With HSE06, we obtain for Pb on In's site in ZnInGaO4 in R3m (ordered model, charge +1) a Pb–O distance to the 6 nearest O neighbors of 2.18 Å and a Pb–O stretching force constant for the 6 nearest O neighbors of 6.0 eV/Å².